r2SCAN on HSE06 geometries run on monoclinic HfO2, Ti at the Hf position paired with Ba at the Hf position, charge -3, spin 1/2, about C1 symmetry, nucleus: O with 1 Ti at 1.83 Å, 1 Hf at 2.03 Å and 1 Ba at 2.40 Å, 1.83 Å from the atom with the most spin (remark: in a test radical the isotropic part was over 25% off the all-electron value) finished: a_iso(¹⁷O) = 7.16 MHz, ¹⁷O dipolar hyperfine coupling T (A∥ = a_iso + 2T) = -1.07 MHz
RPBE on r2SCAN geometries run on α-cristobalite SiO2(101) with 4.9 single silanols per nm², after adding 4.9 HCl per nm², one impact of a neutral 50 eV Ar atom, incident along the normal, aimed at a point 0.1 Å from the highest Si atom, on a line that passes 1.42 Å from Cl 2.3 Å above the top and 0.07 Å from H 0.8 Å above the top, slab at 0 K (remark: not checked against measurements; a longer run might end differently; one trajectory, not a mean) finished: residual energy change of the relaxed slab with the Ar and everything it emitted, at rest, versus the pristine slab and the isolated projectile = 3.71 eV